Computed values

orthorhombic scandium nickel phosphide ScNiP [Pnma], Co interstitial | r2SCAN meta-GGA (remark: with one Ni atom pushed out of its site) | volume that one added Co atom takes up: 14.2 Å³